## monoclinic Li₂Fr₂P₂S₆ [C2/m, monoclinic]
r²SCAN+rVV10 results
electron DOS mass m_de: 1.5 mₑ
effective DOS N_c (T = 300 K): 4.8e+19 cm⁻³
CB1–CB2 separation: 0.43 eV
hole effective mass: 1.9 mₑ
DOS effective mass m*_DOS (holes): 3.7 mₑ
effective DOS N_v (T = 300 K): 1.7e+20 cm⁻³

## hexagonal Ir₂Rb₃H₉ [P6₃/mmc, hexagonal]
DFT (r2SCAN) results
electron DOS mass m_de: 2.8 mₑ
effective DOS N_c (T = 300 K): 1.1e+20 cm⁻³
CB1–CB2 separation: 0.24 eV
hole effective mass: 30 mₑ
DOS effective mass m*_DOS (holes): 13 mₑ
effective DOS N_v (T = 300 K): 1.2e+21 cm⁻³

## monoclinic PbLi₂NaF₈ [P2/m, monoclinic]
DFT (r2SCAN) results
electron DOS mass m_de: 8.0 mₑ
effective DOS N_c (T = 300 K): 5.7e+20 cm⁻³
CB1–CB2 separation within the CBM spin channel: 2.26 eV
E_CBM(opposite spin) − E_CBM: 1.88 eV
hole effective mass: 5.3 mₑ
DOS effective mass m*_DOS (holes): 3.9 mₑ

## monoclinic C₁₆H₁₃N₃S₂ [P2₁, monoclinic]
r²SCAN+rVV10 results
electron DOS mass m_de: 3.7 mₑ
effective DOS N_c (T = 300 K): 1.8e+20 cm⁻³
CB1–CB2 separation: 0.14 eV
hole effective mass: 4.7 mₑ
DOS effective mass m*_DOS (holes): 4.3 mₑ
effective DOS N_v (T = 300 K): 2.3e+20 cm⁻³

## CuAu3Te2 [R-3m]
r²SCAN+rVV10 results
electron DOS mass m_de: 0.69 mₑ
effective DOS N_c (T = 300 K): 1.5e+19 cm⁻³
CB1–CB2 separation: 0.00 eV
hole effective mass: 0.72 mₑ
DOS effective mass m*_DOS (holes): 3.1 mₑ
effective DOS N_v (T = 300 K): 1.3e+20 cm⁻³

## monoclinic C₂H₁₁N₉O₈ [Cc, monoclinic]
r²SCAN+rVV10 results
electron DOS mass m_de: 21 mₑ
effective DOS N_c (T = 300 K): 2.4e+21 cm⁻³
CB1–CB2 separation: 0.00 eV
hole effective mass: 17 mₑ
DOS effective mass m*_DOS (holes): 14 mₑ
effective DOS N_v (T = 300 K): 1.4e+21 cm⁻³

## triclinic C₂₂H₁₈N₄O₂ [P1̄, triclinic]
r²SCAN+rVV10 results
electron DOS mass m_de: 2.9 mₑ
effective DOS N_c (T = 300 K): 1.3e+20 cm⁻³
CB1–CB2 separation: 0.28 eV
hole effective mass: 32 mₑ
DOS effective mass m*_DOS (holes): 13 mₑ
effective DOS N_v (T = 300 K): 1.2e+21 cm⁻³

## RbAl(SO4)2 [P-3m1]
DFT (r2SCAN) results
electron DOS mass m_de: 0.52 mₑ
effective DOS N_c (T = 300 K): 9.5e+18 cm⁻³
CB1–CB2 separation: 1.38 eV
hole effective mass: 3.3 mₑ
DOS effective mass m*_DOS (holes): 14 mₑ
effective DOS N_v (T = 300 K): 1.3e+21 cm⁻³

## trigonal KCs₃Te₂O₈ [P3̄m1, trigonal]
DFT (r2SCAN) results
electron DOS mass m_de: 0.61 mₑ
effective DOS N_c (T = 300 K): 1.2e+19 cm⁻³
CB1–CB2 separation: 0.77 eV
hole effective mass: 13 mₑ
DOS effective mass m*_DOS (holes): 15 mₑ
effective DOS N_v (T = 300 K): 1.5e+21 cm⁻³

## Na2SmTbSe4 [P2/m]
r²SCAN+rVV10 results
electron DOS mass m_de: 1.0 mₑ
effective DOS N_c (T = 300 K): 2.5e+19 cm⁻³
CB1–CB2 separation: 0.02 eV
hole effective mass: 0.86 mₑ
DOS effective mass m*_DOS (holes): 1.6 mₑ
effective DOS N_v (T = 300 K): 5.3e+19 cm⁻³

## C14H18N12NiO8 [P-1]
r²SCAN+rVV10 results
electron DOS mass m_de: 5.3 mₑ
effective DOS N_c (T = 300 K): 3.1e+20 cm⁻³
CB1–CB2 separation within the CBM spin channel: 0.18 eV
E_CBM(opposite spin) − E_CBM: 0.01 eV
DOS effective mass m*_DOS (holes): 11 mₑ
effective DOS N_v (T = 300 K): 8.9e+20 cm⁻³

## monoclinic GaCdCsBr₄ [P2₁/m, monoclinic]
r²SCAN+rVV10 results
electron DOS mass m_de: 1.9 mₑ
effective DOS N_c (T = 300 K): 6.5e+19 cm⁻³
CB1–CB2 separation: 0.04 eV
hole effective mass: 1.4 mₑ
DOS effective mass m*_DOS (holes): 3.1 mₑ
effective DOS N_v (T = 300 K): 1.4e+20 cm⁻³

## monoclinic Au₂NiF₈ [P2₁/c, monoclinic]
r²SCAN+U results
electron DOS mass m_de: 6.4 mₑ
effective DOS N_c (T = 300 K): 4.1e+20 cm⁻³
CB1–CB2 separation within the CBM spin channel: 0.00 eV
hole effective mass: 5.4 mₑ
DOS effective mass m*_DOS (holes): 5.1 mₑ
effective DOS N_v (T = 300 K): 2.9e+20 cm⁻³

## monoclinic NaGdS₂O₈ [P2₁/m, monoclinic]
DFT (r2SCAN) results
electron DOS mass m_de: 40 mₑ
effective DOS N_c (T = 300 K): 6.3e+21 cm⁻³
CB1–CB2 separation within the CBM spin channel: 0.00 eV
E_CBM(opposite spin) − E_CBM: 1.52 eV
hole effective mass: 5.7 mₑ
DOS effective mass m*_DOS (holes): 9.1 mₑ

## triclinic C₂₈H₂₈Br₂N₄O₁₀Zn [P1̄, triclinic]
r²SCAN+rVV10 results
electron DOS mass m_de: 8.1 mₑ
effective DOS N_c (T = 300 K): 5.8e+20 cm⁻³
CB1–CB2 separation: 0.05 eV
hole effective mass: 6.3 mₑ
DOS effective mass m*_DOS (holes): 6.9 mₑ
effective DOS N_v (T = 300 K): 4.6e+20 cm⁻³

## hexagonal Ba₂Be₂O₇B₂ [P6̄c2, hexagonal]
DFT (r2SCAN) results
electron DOS mass m_de: 0.56 mₑ
effective DOS N_c (T = 300 K): 1e+19 cm⁻³
CB1–CB2 separation: 0.39 eV
hole effective mass: 15 mₑ
DOS effective mass m*_DOS (holes): 17 mₑ
effective DOS N_v (T = 300 K): 1.8e+21 cm⁻³

## C30H32N2 [P-1]
r²SCAN+rVV10 results
electron DOS mass m_de: 4.8 mₑ
effective DOS N_c (T = 300 K): 2.6e+20 cm⁻³
CB1–CB2 separation: 0.01 eV
hole effective mass: 9.7 mₑ
DOS effective mass m*_DOS (holes): 6.6 mₑ
effective DOS N_v (T = 300 K): 4.3e+20 cm⁻³

## triclinic Cr₃MnP₆Te₂O₂₄ [P1, triclinic]
r²SCAN+U results
electron DOS mass m_de: 11 mₑ
effective DOS N_c (T = 300 K): 8.9e+20 cm⁻³
CB1–CB2 separation within the CBM spin channel: 0.76 eV
E_CBM(opposite spin) − E_CBM: 0.49 eV
hole effective mass: 22 mₑ
DOS effective mass m*_DOS (holes): 11 mₑ

## orthorhombic POF [Pna2₁, orthorhombic]
r²SCAN+rVV10 results
electron DOS mass m_de: 1.2 mₑ
effective DOS N_c (T = 300 K): 3.4e+19 cm⁻³
CB1–CB2 separation: 0.22 eV
hole effective mass: 1.1 mₑ
DOS effective mass m*_DOS (holes): 1.6 mₑ
effective DOS N_v (T = 300 K): 4.9e+19 cm⁻³

## BaIn4Se7 [Pmn21]
r²SCAN+rVV10 results
electron DOS mass m_de: 0.20 mₑ
effective DOS N_c (T = 300 K): 2.2e+18 cm⁻³
CB1–CB2 separation: 0.25 eV
hole effective mass: 1.1 mₑ
DOS effective mass m*_DOS (holes): 2.3 mₑ
effective DOS N_v (T = 300 K): 8.6e+19 cm⁻³

## tetragonal Ga₂ZnS₄ [P4̄2m, tetragonal]
DFT (r2SCAN) results
electron DOS mass m_de: 0.24 mₑ
effective DOS N_c (T = 300 K): 2.9e+18 cm⁻³
CB1–CB2 separation: 0.61 eV
hole effective mass: 0.88 mₑ
DOS effective mass m*_DOS (holes): 3.5 mₑ
effective DOS N_v (T = 300 K): 1.7e+20 cm⁻³

## Tl3SmY2Se6 [C2/m]
r²SCAN+rVV10 results
electron DOS mass m_de: 3.3 mₑ
effective DOS N_c (T = 300 K): 1.5e+20 cm⁻³
CB1–CB2 separation: 0.08 eV
hole effective mass: 0.28 mₑ
DOS effective mass m*_DOS (holes): 0.30 mₑ
effective DOS N_v (T = 300 K): 4.2e+18 cm⁻³

## cubic Cs₂Po [Fm3̄m, cubic]
r²SCAN+rVV10 results
electron DOS mass m_de: 0.30 mₑ
effective DOS N_c (T = 300 K): 4.2e+18 cm⁻³
CB1–CB2 separation: 1.76 eV
hole effective mass: 2.9 mₑ
DOS effective mass m*_DOS (holes): 11 mₑ
effective DOS N_v (T = 300 K): 9.6e+20 cm⁻³

## triclinic CuMn₂Ti₃P₆O₂₄ [P1, triclinic]
r²SCAN+U results
electron DOS mass m_de: 7.4 mₑ
effective DOS N_c (T = 300 K): 5.1e+20 cm⁻³
CB1–CB2 separation within the CBM spin channel: 0.44 eV
E_CBM(opposite spin) − E_CBM: 0.48 eV
hole effective mass: 49 mₑ
DOS effective mass m*_DOS (holes): 11 mₑ

## tetragonal CoCsC₄O₄ [I4̄, tetragonal]
DFT (r2SCAN) results
electron DOS mass m_de: 2.1 mₑ
effective DOS N_c (T = 300 K): 7.4e+19 cm⁻³
CB1–CB2 separation: 0.15 eV
hole effective mass: 7.5 mₑ
DOS effective mass m*_DOS (holes): 9.4 mₑ
effective DOS N_v (T = 300 K): 7.2e+20 cm⁻³

## SrCuCrTe3 [P21/m]
r²SCAN+rVV10 results
electron DOS mass m_de: 3.7 mₑ
effective DOS N_c (T = 300 K): 1.8e+20 cm⁻³
CB1–CB2 separation within the CBM spin channel: 0.00 eV
hole effective mass: 0.53 mₑ
DOS effective mass m*_DOS (holes): 1.2 mₑ
effective DOS N_v (T = 300 K): 3.2e+19 cm⁻³

## monoclinic HfIn₂I₂Cl₄ [C2/m, monoclinic]
r²SCAN+rVV10 results
electron DOS mass m_de: 0.85 mₑ
effective DOS N_c (T = 300 K): 2e+19 cm⁻³
CB1–CB2 separation: 0.51 eV
hole effective mass: 0.63 mₑ
DOS effective mass m*_DOS (holes): 1.4 mₑ
effective DOS N_v (T = 300 K): 4.3e+19 cm⁻³

## orthorhombic ScFeSr₂O₅ [Cmc2₁, orthorhombic]
r²SCAN+U results
electron DOS mass m_de: 21 mₑ
effective DOS N_c (T = 300 K): 2.3e+21 cm⁻³
CB1–CB2 separation within the CBM spin channel: 0.00 eV
hole effective mass: 2.8 mₑ
DOS effective mass m*_DOS (holes): 3.3 mₑ
effective DOS N_v (T = 300 K): 1.5e+20 cm⁻³

## C20H15N3O [P-1]
r²SCAN+rVV10 results
electron DOS mass m_de: 5.8 mₑ
effective DOS N_c (T = 300 K): 3.5e+20 cm⁻³
CB1–CB2 separation: 0.01 eV
hole effective mass: 26 mₑ
DOS effective mass m*_DOS (holes): 12 mₑ
effective DOS N_v (T = 300 K): 1e+21 cm⁻³

## triclinic PtSrH₂Cl₈ [P1̄, triclinic]
r²SCAN+rVV10 results
electron DOS mass m_de: 4.2 mₑ
effective DOS N_c (T = 300 K): 2.1e+20 cm⁻³
CB1–CB2 separation: 0.16 eV
hole effective mass: 3.4 mₑ
DOS effective mass m*_DOS (holes): 4.2 mₑ
effective DOS N_v (T = 300 K): 2.2e+20 cm⁻³

## monoclinic Ag₆Si₂O₇ [C2/m, monoclinic]
DFT (r2SCAN) results
electron DOS mass m_de: 0.54 mₑ
effective DOS N_c (T = 300 K): 9.8e+18 cm⁻³
CB1–CB2 separation: 0.97 eV
hole effective mass: 2.1 mₑ
DOS effective mass m*_DOS (holes): 2.0 mₑ
effective DOS N_v (T = 300 K): 6.9e+19 cm⁻³

## triclinic V₅La₄Si₄O₂₂ [P1̄, triclinic]
r²SCAN+U results
electron DOS mass m_de: 2.6 mₑ
effective DOS N_c (T = 300 K): 1e+20 cm⁻³
CB1–CB2 separation within the CBM spin channel: 0.21 eV
E_CBM(opposite spin) − E_CBM: 0.67 eV
hole effective mass: 2.4 mₑ
DOS effective mass m*_DOS (holes): 4.0 mₑ